At the GGA-PBEsol level, K3RbF2Cl2 (Pm) (remark: doubtful: it includes the strain energy of another functional's geometry) shows a mixing energy relative to Rb2FCl and K2FCl in the Pma2 structure of -9.001 meV per atom.